Computed values

According to r²SCAN, In2WO6 [P212121, No. 19] has a formation energy per atom of -2.04 eV/atom.
At the r²SCAN level, BaGa2GeO6 [C2/c, No. 15] shows a formation energy per atom of -2.20 eV/atom.
At the r²SCAN level, CsGaCr2O8 [C2/m, No. 12] shows a formation energy per atom of -1.98 eV/atom.
At the r2SCAN+rVV10 level, Cs2Ce2TiS6 [C2/m, No. 12] shows a formation energy per atom of -1.91 eV/atom.
At the r²SCAN level, Rb3PbHg2F9 [P-3m1, No. 164] shows a formation energy per atom of -2.33 eV/atom.
According to r2SCAN+U, MnGa2AsO8 [Cmmm, No. 65] has a formation energy per atom of -1.69 eV/atom.
According to r²SCAN, La6RhIr3 [P21/m] has a formation energy per atom of -0.72 eV/atom.
According to r²SCAN, SrAg2SiSe2S2 [C2, No. 5] has a formation energy per atom of -0.94 eV/atom.
According to r²SCAN, Y2CuGa2 [P4/mbm] has a formation energy per atom of -0.53 eV/atom.
At the r2SCAN+rVV10 level, Rb2HgTeO4 [I-4, No. 82] shows a formation energy per atom of -1.22 eV/atom.
According to r2SCAN+rVV10, TlAgTeO3 [Iba2, No. 45] has a formation energy per atom of -0.84 eV/atom.
According to r²SCAN, Sc2ZrZnC [P4/mmm, No. 123] has a formation energy per atom of -0.53 eV/atom.
According to r²SCAN, CsIrF6 [P-1, No. 2] has a formation energy per atom of -2.16 eV/atom.
At the r²SCAN level, Mg4PtAg3 [P4/mmm, No. 123] shows a formation energy per atom of -0.39 eV/atom.
At the r²SCAN level, Au3Sb2 [R-3m, No. 166] shows a formation energy per atom of 0.00 eV/atom.
At the r²SCAN level, Hf2ZrNi4As4 [Pm, No. 6] shows a formation energy per atom of -0.81 eV/atom.
According to r²SCAN, LaFeGa4 [Cmcm, No. 63] has a formation energy per atom of -0.38 eV/atom.
According to r2SCAN+U+rVV10, Li4MnI6F [F-43m, No. 216] has a formation energy per atom of -1.29 eV/atom.
At the r²SCAN level, MgPt2Zn [Cmmm, No. 65] shows a formation energy per atom of -0.77 eV/atom.
According to r2SCAN+rVV10, Tl2Pb3ThTe6 [C2/m, No. 12] has a formation energy per atom of -0.69 eV/atom.
According to r2SCAN+U, K3Ta2MoO9 [C2/m, No. 12] has a formation energy per atom of -2.70 eV/atom.
According to r2SCAN+rVV10, SnBi2Sb [R-3m, No. 166] has a formation energy per atom of 0.07 eV/atom.
According to r²SCAN, Y2Ag2Al [Immm, No. 71] has a formation energy per atom of -0.35 eV/atom.
At the r2SCAN+U level, Ac2CuCoO6 [C2/m, No. 12] shows a formation energy per atom of -2.46 eV/atom.